Simulation summary

r2SCAN gives tetragonal PdIr$_{2}$Mn (P4/nmm) a net magnetic moment of 0.00 μB per atom.